Calculated properties

When Ti8Mo2NiPd (I4/mmm) is calculated with PET-OMat-S (machine-learned potential) (remark: doubtful: the cell is unstable against strain in DFT), the elastic constant C11 is 170.5 GPa, the elastic constant C12 is 112.1 GPa, the elastic constant C13 is 103.2 GPa, the elastic constant C33 is 177.8 GPa and the elastic constant C44 is -75.14 GPa.
When MgThBr6 (P-31m, no. 162) is calculated with SevenNet-l3i5+D3(BJ) (machine-learned potential), the elastic constant C11 is 15.63 GPa, the elastic constant C12 is 4.78 GPa, the elastic constant C13 is 1.42 GPa, the elastic constant C33 is 57.12 GPa, the elastic constant C44 is 0.32 GPa and the highest zone-centre vibration of the computed cell is 276.4 cm⁻¹.